Computed values

According to r2SCAN, Mg_Si at the 90° Shockley partial in Si (Fd-3m) (Burgers vector 1/6⟨112⟩, line along ⟨110⟩, glide plane (111), core structure: glide set, with the double-period reconstruction, one defect per 15.4 Å of line) has a shortest interatomic distance to Mg at the core in charge state 0 of 2.48 Å, a q_Löwdin(Mg) at the dislocation core, defect charge q = 0 of 1.41 e, a distance from the dislocation core center to the most stable site, q = 0 of 0.9 Å and an excess Voronoi volume of its most stable site in the clean dislocation core, for charge state 0 of 0.8 %.